First-principles data

NiFe2O4 (Pma2, #28), transition: Néel by r2SCAN+U linear response -> Néel temperature in the mean-field approximation (linear response) 865 K, Curie-Weiss temperature from linear response -832 K, energy width of the spin-wave dispersion from a linear-response (LR) calculation 135 meV, spin-wave velocity (linear response) 14.8 km/s